According to r2SCAN shifted to the HSE06 gap, Eu(BF4)Cl [Pmn21] has a refractive index at long wavelengths of 1.58, an electronic permittivity of 2.49, a refractive index at 589 nm of 1.60, a birefringence at long wavelengths of 0.015, a birefringence at 589 nm of 0.016 and a Abbe number of 50.